Simulation summary

MoOCl2(ads) on Mo(111) / optB88-vdW//rev-vdW-DF2 (remark: the same calculation in rev-vdW-DF2 missed its lab check on binding energies) / harmonic free energy of adsorption at 10 Pa (200 °C) -4.95 eV / harmonic free energy of adsorption at 10 Pa (300 °C) -4.65 eV / harmonic free energy of adsorption at 10 Pa (400 °C) -4.35 eV